Computed values

At the HSE06 level, a slab cut parallel to the (110) plane of PtFeSc$_2$ (~11 Å thick, outermost Fe replaced by Cu) shows a work function Φ of 3.85 eV.
At the rev-vdW-DF2 level, ZrSe$_2$ (R-3m) shows an elastic stiffness c44 of 3.13 GPa and a Hill-averaged Poisson ratio of 0.296.
According to HSE06, Zn$_3$Ni$_2$V (P4/mmm) has a volume of 12.4 Å³/atom.
At the HSE06 level, the (001) surface plane of In$_2$NiCa (Cmcm) (7.5 Å thick) (remark: doubtful: it includes the strain energy of another functional's geometry) shows an E$_{surf}$ of 1.13 J/m^2.
According to rVV10, a 2D sheet of GeSbTe$_3$ (R3m) (number of layers: 3) has a cleaving energy of 0.52 J/m^2.
According to MACE-MPA-0 (machine-learned potential), Vac$_\text{Ru}^{0}$ (site 4 of 4) in Rh$_2$Ru$_4$NbTa (Pmm2) (32 atoms per supercell, pure elements as reference) has a ΔE$_f$ of 2.18 eV.
At the rev-vdW-DF2 level, SnHfSe$_4$ (P2$_1$/m) shows a volume of 25.9 Å³/atom.
According to HSE06, Pt substituting for Ca in Ca2Ta2O7 (Fd-3m) (1 in 8) has a net μ$_{spin}$ per cell of 2 μB.
At the rVV10 level, Pb$_\text{As}$ (site 1 of 4) in anorpiment (As$_2$S$_3$) (P-1) (1 in every 16 substituted) (remark: doubtful) shows a net μ$_{spin}$ per cell of 0.464 μB and a highest spin magnetic moment among all atomic sites of 0.049 μB.
At the HSE06+D3(BJ) level, SnPtSe4 (C2/m) shows a theoretical largest energy gap near the Fermi level of 0.798 eV and a theoretical highest occupied to lowest unoccupied eigenvalue gap of 0.798 eV.
According to MACE-MPA-0 (machine-learned potential), Pd$_2$LaCd (R-3m) has a volume of 22.7 Å³/atom.
According to PET-MAD-S 1.6 (machine-learned potential), Sc substituting for Zr in Hf3ZrBi2P2 (P3m1) (1 in 4) has a substitution energy E$_{sub}$ of -0.31 eV.